* Cs₇Np₃O₆Cl₁₂ in #220: r2SCAN+U magnetic moment per atom 0.14 μB/atom
* LaCo2Sb2 in P4/nmm: DFT-r2SCAN magnetic moment per atom 0.18 μB/atom
* Ba₆NiAg₂ in #14: DFT-r2SCAN magnetic moment per atom 0.07 μB/atom
* CaCo₂Ge₂ in #139: DFT-r2SCAN magnetic moment per atom 0.00 μB/atom
* LaZrSe₃ in #12: r2SCAN+rVV10 magnetic moment per atom 0.00 μB/atom
* ordered K₁.₅Na₀.₅NpO₃ in #15: r2SCAN+U magnetic moment per atom 0.50 μB/atom
* Pb₄MnSb₃O₁₃ in #8: r2SCAN+U magnetic moment per atom 0.00 μB/atom
* Cs₄CeY₃S₈ in #166: r2SCAN+rVV10 magnetic moment per atom 0.06 μB/atom
* Y₃MnFe₈ in #160: DFT-r2SCAN magnetic moment per atom 1.73 μB/atom
* FePt₃Cu in #15: DFT-r2SCAN magnetic moment per atom 0.82 μB/atom
* CaCe₃V₄O₁₆ in #115: r2SCAN+U magnetic moment per atom 0.08 μB/atom
* CsMn(NO2)3 in R3: r2SCAN+U magnetic moment per atom 0.00 μB/atom
* Fe₁₃Ir₃ in #38: DFT-r2SCAN magnetic moment per atom 2.39 μB/atom
* MoNi₁₅Zn₄ in #123: DFT-r2SCAN magnetic moment per atom 0.00 μB/atom
* Ca₈IrBi₂ in #12: DFT-r2SCAN magnetic moment per atom 0.12 μB/atom
* GdCdTiSbO₇ in #74: DFT-r2SCAN magnetic moment per atom 0.00 μB/atom
* AgCuPtO₄ in #12: DFT-r2SCAN magnetic moment per atom 0.00 μB/atom
* UHBr₂ in #160: r2SCAN+rVV10 magnetic moment per atom 0.00 μB/atom
* NaTlCu₂F₈ in #97: DFT-r2SCAN magnetic moment per atom 0.00 μB/atom
* Cs₂MgPu₂Se₆ in #12: r2SCAN+rVV10 magnetic moment per atom 0.73 μB/atom
* SrReO₃ in #12: DFT-r2SCAN magnetic moment per atom 0.00 μB/atom
* PbYbF6 in C2/m: DFT-r2SCAN magnetic moment per atom 0.12 μB/atom
* K3Cu2NiF9 in C2: r2SCAN+U magnetic moment per atom 0.00 μB/atom
* Ag₂Co₃F₈ in #12: r2SCAN+U magnetic moment per atom 0.69 μB/atom